Simulation summary

We ran rev-vdW-DF2 on Ta_Ti defect at a depth of 0.6 Å in Si/Ti-terminated C54-TiSi$_{2}$(131) (cell edges a₀ < b₀ < c₀) (remark: this method missed its lab check on pure metals) and found that its substitution energy (Ta taken from solid Ta, Ti returned to solid Ti) is 0.39 eV and its segregation energy (from the like site 4.6 Å deep, negative if this site is favored) is 0.16 eV.
We ran rev-vdW-DF2 on Pd substituting for one Ni atom at a depth of 3.3 Å in Ni/Si-terminated NiSi(010) (crystal axes b, a, c in order of increasing length) (remark: this method missed its lab check on pure metals) and found that its substitution energy (Pd taken from solid Pd, Ni returned to ferromagnetic solid Ni) is 0.21 eV and its segregation energy (from the like site 5.0 Å deep, negative if this site is favored) is -0.01 eV.
We ran BEEF-vdW on rescaled rev-vdW-DF2 geometries on the Ni_Ti defect 5.1 Å beneath the Si/Ti-terminated (210) surface of TiSi (axes b < c < a) (remark: the same calculation in rev-vdW-DF2 missed its lab check on pure metals) and found that its substitution energy (Ni taken from ferromagnetic solid Ni, Ti returned to solid Ti) is 2.09 eV.
We ran rev-vdW-DF2 on substitutional Ru at the Mo site 0.1 Å below the Mo/Si-terminated (110) surface of tetragonal MoSi$_{2}$ (remark: this method missed its lab check on pure metals) and found that its substitution energy (Ru taken from solid Ru, Mo returned to solid Mo) is -1.08 eV and its segregation energy (from the like site 4.6 Å deep, negative if this site is favored) is -1.45 eV.